DFT results

Mo(CH2CHCH2)Cp(CO)2 adsorbed on Mo(110)
functional: detailed balance with unit sticking on RPBE//rev-vdW-DF2
remark: the same calculation in rev-vdW-DF2 missed its lab check on binding energies
log10 of the desorption rate constant in s⁻¹ (200 °C): -5.5
log10 of the desorption rate constant in s⁻¹ (300 °C): -1.0
log10 of the desorption rate constant in s⁻¹ (400 °C): 2.2